rev-vdW-DF2 predicts that CH₃CHCH₂(ads) → CH₃CHCH(ads) + H(ads) on the Ru(0001) surface has a carbon-hydrogen distance in the activated complex (bond being broken) of 1.56 Å, an imaginary frequency of the transition state (magnitude, rigid slab) of 812 cm^-1, a net Bader charge of the adsorbate at the transition state of -0.37 e and a change in forward activation energy on including zero-point energy of -0.13 eV.